DFT results

crystal; symmetry; method; result
monoclinic InPt2Y; P21/m; r2SCAN; "mean net atomic charge of Y from Bader analysis 1.82 e; mean net atomic charge of Pt from Bader analysis -1.24 e; mean net atomic charge of In from Bader analysis 0.66 e"
Sr4Au2N; I4/mmm; r2SCAN; "mean net atomic charge of Sr from Bader analysis 1.34 e; mean net atomic charge of Au from Bader analysis -1.69 e; mean net atomic charge of N from Bader analysis -1.99 e"
monoclinic CrCsAs2O7; P21/c; r2SCAN+U; "mean net atomic charge of Cs from Bader analysis 0.90 e; mean net atomic charge of Cr from Bader analysis 2.00 e; mean net atomic charge of As from Bader analysis 2.84 e; mean net atomic charge of O from Bader analysis -1.23 e"
YbSc3(BO3)4; P-1; r2SCAN; "mean net atomic charge of Yb from Bader analysis 2.25 e; mean net atomic charge of Sc from Bader analysis 2.19 e; mean net atomic charge of B from Bader analysis 2.42 e; mean net atomic charge of O from Bader analysis -1.54 e"
tetragonal AuCaSr; I4mm; r2SCAN; "mean net atomic charge of Sr from Bader analysis 1.13 e; mean net atomic charge of Ca from Bader analysis 0.86 e; mean net atomic charge of Au from Bader analysis -1.99 e"
orthorhombic aluminum vanadate; C2221; r2SCAN; "mean net atomic charge of Al from Bader analysis 2.59 e; mean net atomic charge of V from Bader analysis 2.37 e; mean net atomic charge of O from Bader analysis -1.24 e"
tetragonal Pt6NiMn; P4/mmm; r2SCAN; "mean net atomic charge of Mn from Bader analysis 1.13 e; mean net atomic charge of Ni from Bader analysis 0.56 e; mean net atomic charge of Pt from Bader analysis -0.28 e"
tetragonal Cu2La2AsO2Te; P4mm; r2SCAN; "mean net atomic charge of La from Bader analysis 2.01 e; mean net atomic charge of Cu from Bader analysis 0.21 e; mean net atomic charge of As from Bader analysis -0.89 e; mean net atomic charge of O from Bader analysis -1.35 e; mean net atomic charge of Te from Bader analysis -0.85 e"
cubic AuCo4Ta; F-43m; r2SCAN; "mean net atomic charge of Ta from Bader analysis 1.35 e; mean net atomic charge of Co from Bader analysis -0.13 e; mean net atomic charge of Au from Bader analysis -0.82 e"
K5OIBr2; Immm; r2SCAN+rVV10; "mean net atomic charge of K from Bader analysis 0.81 e; mean net atomic charge of O from Bader analysis -1.51 e; mean net atomic charge of I from Bader analysis -0.83 e; mean net atomic charge of Br from Bader analysis -0.84 e"
tetragonal Al3RhRu2; P4/mmm; r2SCAN; "mean net atomic charge of Ru from Bader analysis -2.16 e; mean net atomic charge of Rh from Bader analysis -1.91 e; mean net atomic charge of Al from Bader analysis 2.08 e"
tetragonal Mn2CrV; P4/mmm; r2SCAN; "mean net atomic charge of V from Bader analysis 0.57 e; mean net atomic charge of Cr from Bader analysis 0.12 e; mean net atomic charge of Mn from Bader analysis -0.34 e"